Simulation summary

r²SCAN gives Y2ReO5 in I4/m an energy of formation of -3.1 eV per atom.
r²SCAN predicts that Ba7SrCu7CoO24 in R3m has a volume of 12 Å³ per atom.
r²SCAN predicts that β-quartz silicon(IV) oxide has an electron mass (in the ab plane) of 0.54 m_e and an electron mass (along c) of 0.52 m_e. When SiO2 (amorphous) is measured, the electron mass is 0.5 m_e (film, tunnelling effective mass, thermally grown thin oxide, Fowler-Nordheim tunnelling).
r²SCAN predicts that LaMg2Pt in Cmcm has a permittivity at 633 nm (ε1) of -4.4 and a permittivity at 633 nm (ε2) of 23.
r²SCAN predicts that La2NiPd3Ga4 in P-4m2 has a permittivity at 633 nm (ε1) of -8.6 and a permittivity at 633 nm (ε2) of 14.
r²SCAN gives Cr2ZrSbO8 in Cmmm a mean spins with what they induce (Cr) of 2.5 μB.
HSE predicts that C11H18N8O3 in Pmn21 has a calculated band gap of 4.8 eV.
r²SCAN predicts that Y4Fe2InGe4 in C2/m has a nearest neighbours (Fe–Ge) of 2.51 Å, a nearest neighbours (Ge–Ge) of 2.57 Å, a nearest neighbours (Y–Ge) of 2.91 Å and a nearest neighbours (In–Ge) of 3.01 Å.
HSE predicts that Mn3F8 in Cc has a calculated band gap of 3.0 eV.
r2SCAN+rVV10 gives La3CuN in P4/mbm a states at the Fermi level of 0.70 per eV per atom.
r²SCAN predicts that BaLa2F8 in C2/m has a r2SCAN gap without the coupling of 7.34 eV.
r²SCAN predicts that Pd12In3Sb in P4/mmm has a resistivity times mean free path along worst axis of 19.6 ×10⁻¹⁶ Ω m².
r²SCAN gives LaNiPO in P4/nmm a bulk modulus of 103 GPa.
r2SCAN+U+rVV10 gives V3SI3Br4 in Cm a nearest neighbours (V–S) of 2.36 Å, a nearest neighbours (V–Br) of 2.55 Å and a nearest neighbours (V–I) of 2.74 Å.
r²SCAN gives ZrCuZn in P-62m (remark: metallic, and in good metals electrons carry most of the heat) a bulk over shear modulus of 2.20, a longitudinal sound speed of 5.25 km/s, a transverse sound speed of 2.79 km/s, a mean sound speed of 3.12 km/s, a Debye temperature of 368 K and a minimum lattice thermal conductivity of 0.95 W/(m K).
r2SCAN+rVV10 gives C3H6N10O2 in Pc a calculated band gap of 2.5 eV.
r²SCAN predicts that Sc6PS5 in C2/m has a field gradient Vzz (P) of -0.11 ×10²¹ V/m² and a field gradient's asymmetry (P) of 0.53.
r²SCAN gives LaTaSi in P4/nmm a log moment slope with log volume of 1.07 and a hydrostatic bulk modulus of 69.5 GPa.
r²SCAN predicts that BiZn2O2(PO4) in Pnma has a distance to the next valence band of 0.00 eV.
r²SCAN predicts that Mg2Rh3Ga in P-3m1 has an interband ε2 (3 eV) of 10 and an interband ε2 (5 eV) of 5.4.
r²SCAN gives Pa2SbN2 in I4/mmm a calculated band gap of 0.0 eV.
r²SCAN predicts that Mn3NiAl4 in Pmmm has a largest spin moment within a sphere of 3.04 μB.
r2SCAN+rVV10 predicts that Na2Y(CO3)2(OH) in C2/c has a shear modulus of 21.3 GPa, a Young's modulus of 56.3 GPa, a Poisson ratio of 0.32, a density of 3.09 g/cm³, a hydrostatic bulk modulus of 51.1 GPa and a universal anisotropy index of 1.1.
r2SCAN+U predicts that CeB2O4F in Pbca has an energy of formation of -3.3 eV per atom.
r2SCAN+rVV10 gives C10H14Cl2MnN2O2 in P-1 a quadrupole coupling size (Mn) of 38.5 MHz, a highest NQR line (Mn) of 10.9 MHz, a field gradient Vzz (O) of -14.5 ×10²¹ V/m², a field gradient's asymmetry (O) of 0.69, a quadrupole coupling size (O) of 8.98 MHz and a highest NQR line (O) of 2.50 MHz.
r²SCAN predicts that CuMnSe2 in P-4m2 has a calculated whole band gap of the insulating spin of 1.88 eV.
r²SCAN gives Sr2CuAuAl4 in Amm2 an absorption of a small sphere in water (400 to 700 nm) of 19 μm²/μm³ and an absorption of a small sphere in water (700 to 1350 nm) of 7.7 μm²/μm³.
r²SCAN predicts that LiScHfO4 in Imma has a distance to the next valence band of 0.00 eV.
r²SCAN gives Pd7Zn in I4/mmm a field gradient Vzz (Zn) of -0.28 ×10²¹ V/m², a field gradient's asymmetry (Zn) of 0.00, a quadrupole coupling size (Zn) of 0.823 MHz and a highest NQR line (Zn) of 0.247 MHz.
r2SCAN+U predicts that CuNiP2O7 in P-1 has a nearest neighbours (P–O) of 1.50 Å, a nearest neighbours (Cu–O) of 1.94 Å and a nearest neighbours (Ni–O) of 2.03 Å.
r²SCAN gives Ti2Rh2BiSb in Pm a calculated least direct gap with spin-orbit coupling of 0.87 eV.
r²SCAN gives MnRuIrGa in F-43m a volume of 14 Å³ per atom.